First-principles data

| Formula | Space group | System | Functional | Remark | Result |
|---|---|---|---|---|---|
| CuZn2O3 | I-4m2 | - | PBE | doubtful: it includes the strain energy of another functional's geometry | enthalpy of formation -1.0 eV per atom |
| SnGeSi2O8 | Immm | strained +3% in shear between [001] and [100] | PBE | - | hole effective mass mh* harmonically averaged over directions 1.478 m_0; E_strain 2.522 meV/atom; tangential stress 2.779 GPa |
| Tl3AsS3 | R3m | - | PBEsol | - | lowest ω_opt(Γ) (< 0 if imaginary) 23.88 cm-1 |
| TaNbP2 | Imm2 | +2.25% uniaxial strain along [010] | PET-MAD-S 1.6 (machine-learned potential) | - | E_strain 5.808 meV/atom; uniaxial normal stress (compression negative) 5.250 GPa |